Calculated properties

Compound, Space group, Case, Functional, Remark, Result
AlSb, P63/mmc, -2% biaxial strain in the (0001) plane, DFT (PBEsol), doubtful, energy relative to the unstrained structure 3.019 meV/atom
rhombohedral GaCdSbS, #160, under biaxial strain of -1.6% in the (11-20) plane, PET-MAD-S 1.6 (machine-learned potential), -, energy relative to the unstrained structure 4.317 meV/atom; mean in-plane stress σ∥ (positive = tensile) -1.639 GPa
B20 PtAl, P213, +1.2% uniaxial strain along [111], MEAM (force field), -, "energy relative to the unstrained structure 0.974 meV/atom; σ (uniaxial, tension positive) 1.736 GPa"
HgTe, F-43m, +1% biaxial strain in the (110) plane, PET-OMat-S (machine-learned potential), -, energy relative to the unstrained structure 1.744 meV/atom; mean in-plane stress σ∥ (positive = tensile) 0.717 GPa
rhombohedral bismuth telluride, -, uniaxially strained by +1.5% along [11-20], rVV10, -, "energy relative to the unstrained structure 1.083 meV/atom; σ (uniaxial, tension positive) 0.637 GPa"
Ge2Si, P-3m1, +1.5% biaxial strain in the (0001) plane, MS2, -, energy relative to the unstrained structure 5.794 meV/atom; mean in-plane stress σ∥ (positive = tensile) 2.866 GPa
Sr3Ca3GeO8, C2/m, +3% biaxial strain in the (001) plane, PET-OMat-S+D3(BJ) (machine-learned potential), -, energy relative to the unstrained structure 17.26 meV/atom; mean in-plane stress σ∥ (positive = tensile) 5.563 GPa
Ti3TaNb2W3Al3, Imm2, -1% biaxial strain in the (001) plane, PET-OMat-S+D3(BJ) (machine-learned potential), -, energy relative to the unstrained structure 1.340 meV/atom; mean in-plane stress σ∥ (positive = tensile) -1.298 GPa
orthorhombic B2PAs, #26, "+2.4% (001) biaxial strain, out-of-plane dimension fixed", r2SCAN-L, -, energy relative to the unstrained structure 17.72 meV/atom; mean in-plane stress σ∥ (positive = tensile) 9.070 GPa
rhombohedral ordered In0.25Al0.75P0.5Sb0.5, #160, under biaxial strain of +1.5% in the (0001) plane, r2SCAN+D4+SOC, -, energy relative to the unstrained structure 5.027 meV/atom; mean in-plane stress σ∥ (positive = tensile) 2.033 GPa
trigonal sodium lithium cadmium oxide NaLiCdO2, #156, under biaxial strain of -3% in the (11-20) plane, AM05, -, energy relative to the unstrained structure 8.913 meV/atom; mean in-plane stress σ∥ (positive = tensile) -3.900 GPa
CsNO3, Pmmn, +1% biaxial strain in the (100) plane, PET-MAD-S 1.6 (machine-learned potential), -, energy relative to the unstrained structure 0.541 meV/atom; mean in-plane stress σ∥ (positive = tensile) 0.481 GPa
monoclinic sodium gallium arsenide NaGaAs, #12, +1.12% shear deformation between [001] and [010], MS0, -, energy relative to the unstrained structure -0.313 meV/atom; tangential stress 0.091 GPa
rhombohedral sodium thallium indium fluoride Na2TlInF6, #146, +4.5% shear deformation between [0001] and [11-20], DFT (PBEsol), -, energy relative to the unstrained structure 1.271 meV/atom; tangential stress 0.548 GPa
reidite-type hafnium silicate, -, under biaxial strain of +2.4% in the (110) plane, OFR2, -, energy relative to the unstrained structure 14.50 meV/atom; mean in-plane stress σ∥ (positive = tensile) 10.11 GPa
Mg2In2O5, R3m, -1.5% uniaxial strain along [0001], PET-MAD-S 1.6 (machine-learned potential), -, "energy relative to the unstrained structure 1.629 meV/atom; σ (uniaxial, tension positive) -2.669 GPa"
Cd3ZnO4, Pm, +1.8% shear strain between [001] and [010], PET-OMAD-S (machine-learned potential), -, energy relative to the unstrained structure 0.248 meV/atom; tangential stress 0.294 GPa
tetragonal ordered Sc0.25Ga0.25Al0.5N, #111, uniaxially strained by -3% along [001], MACE-MPA-0 (machine-learned potential), -, "energy relative to the unstrained structure 4.860 meV/atom; σ (uniaxial, tension positive) -4.057 GPa"
rhombohedral ordered Cd0.25Zn0.75Se, #160, under biaxial strain of +1.2% in the (11-20) plane, r2SCAN meta-GGA, -, energy relative to the unstrained structure 2.403 meV/atom; mean in-plane stress σ∥ (positive = tensile) 1.317 GPa
tetragonal BeMgGe2P4, #82, under biaxial strain of -1.2% in the (001) plane, rSCAN, -, energy relative to the unstrained structure 2.379 meV/atom; mean in-plane stress σ∥ (positive = tensile) -1.609 GPa
tungstenite (tungsten disulfide), #194, +6.75% shear deformation between [0001] and [1-100], r2SCAN+D3(BJ), -, energy relative to the unstrained structure 3.535 meV/atom; tangential stress 0.563 GPa
tetragonal indium aluminum nitride InAl2N3, #119, "uniaxially strained by +3% along [110], zero transverse strain", PET-MAD-S 1.6 (machine-learned potential), -, "energy relative to the unstrained structure 8.659 meV/atom; σ (uniaxial, tension positive) 7.697 GPa"
orthorhombic strontium tin selenide SrSn4Se5, #71, uniaxially strained by -1% along [010], DFT (PBEsol), -, "energy relative to the unstrained structure 1.198 meV/atom; σ (uniaxial, tension positive) -1.439 GPa"
hexagonal platinum dioxide, #186, under biaxial strain of +2% in the (0001) plane, PET-OMat-S+D3(BJ) (machine-learned potential), -, energy relative to the unstrained structure 12.24 meV/atom; mean in-plane stress σ∥ (positive = tensile) 8.109 GPa
monoclinic PbNa2GeSe4, #8, under biaxial strain of +1.5% in the (010) plane, SevenNet-l3i5 (machine-learned potential), -, energy relative to the unstrained structure 0.666 meV/atom; mean in-plane stress σ∥ (positive = tensile) 0.260 GPa
Li3NbO4, I4/mmm, +1.5% biaxial strain in the (110) plane, r2SCAN meta-GGA, -, energy relative to the unstrained structure 2.953 meV/atom; mean in-plane stress σ∥ (positive = tensile) 3.483 GPa
kesterite CZTSe, #82, under biaxial strain of -2% in the (001) plane, r2SCAN meta-GGA, -, energy relative to the unstrained structure 4.407 meV/atom; mean in-plane stress σ∥ (positive = tensile) -1.565 GPa
monoclinic Ga4NP2As, #8, under biaxial strain of +1.2% in the (001) plane, SevenNet-0 (machine-learned potential), -, energy relative to the unstrained structure 1.850 meV/atom; mean in-plane stress σ∥ (positive = tensile) 1.264 GPa
tetragonal ordered ZnSn0.5Si0.5As2, #121, under biaxial strain of -0.8% in the (001) plane, DFT (PBEsol), -, energy relative to the unstrained structure 0.933 meV/atom; mean in-plane stress σ∥ (positive = tensile) -0.827 GPa
tetragonal barium magnesium zirconium selenide BaMgZrSe4, #125, "+2.4% (001) biaxial strain, out-of-plane dimension fixed", DFT (PBEsol), -, energy relative to the unstrained structure 5.988 meV/atom; mean in-plane stress σ∥ (positive = tensile) 1.222 GPa
O1-NiO2, P-3m1, -0.75% uniaxial strain along [1-100], DFT-LDA, -, "energy relative to the unstrained structure 0.525 meV/atom; σ (uniaxial, tension positive) -2.467 GPa"
GeSi7, Cm, -1.6% biaxial strain in the (001) plane, PET-OMAD-S (machine-learned potential), -, energy relative to the unstrained structure 5.025 meV/atom; mean in-plane stress σ∥ (positive = tensile) -2.545 GPa